1. barium strontium magnesium fluoride (Ba<sub>3</sub>SrMg<sub>4</sub>F<sub>16</sub>) in #8: DFT (r2SCAN) elastic constant (C46) -11.1 GPa
2. barium palladium phosphide (Ba<sub>6</sub>PdP) in #12: r2SCAN+rVV10 elastic constant (C46) -1.4 GPa
3. barium titanium nitride (BaTi<sub>4</sub>N<sub>6</sub>) in #63: DFT (r2SCAN) elastic constant (C44) 116 GPa, elastic constant (C55) 103 GPa, elastic constant (C66) 90.1 GPa
4. Zr4NiCu in I422: DFT (r2SCAN) elastic constant (C11) 152 GPa, elastic constant (C12) 123 GPa, elastic constant (C13) 96.3 GPa, elastic constant (C33) 136 GPa, elastic constant (C44) 21.8 GPa, elastic constant (C66) 6.5 GPa
5. La-Ir-Ag-Zn compound La<sub>2</sub>IrAgZn<sub>4</sub> in #38: DFT (r2SCAN) (remark: elastically unstable) elastic constant (C44) -6.8 GPa, elastic constant (C55) 21.8 GPa, elastic constant (C66) 51.6 GPa
6. Y<sub>3</sub>Mg<sub>2</sub>RhIr<sub>2</sub>In in #38: DFT (r2SCAN) elastic constant (C11) 128 GPa, elastic constant (C12) 86.1 GPa, elastic constant (C13) 85.8 GPa, elastic constant (C22) 138 GPa, elastic constant (C23) 78.5 GPa, elastic constant (C33) 138 GPa
7. cesium yttrium zinc telluride (CsYZnTe<sub>3</sub>) in #63: r2SCAN+rVV10 elastic constant (C44) 7.5 GPa, elastic constant (C55) 18.1 GPa, elastic constant (C66) 15.7 GPa
8. C<sub>4</sub>H<sub>8</sub>CuN<sub>2</sub>O<sub>6</sub> in #14: r2SCAN+rVV10 elastic constant (C44) 15.1 GPa, elastic constant (C55) 5.0 GPa, elastic constant (C66) 3.4 GPa, elastic constant (C15) 3.9 GPa, elastic constant (C25) 1.0 GPa, elastic constant (C35) 4.9 GPa